[DFT (PBE)] GST124 (I-4m2, No. 119): E_f = 0.01 eV/atom; vs measured: GeSb2Te4 (layered tetradymite-like, R-3m): formation enthalpy = -79.14 kJ/mol (298 K, silver-saturated, extrapolated from 455-505 K, EMF of galvanic cells)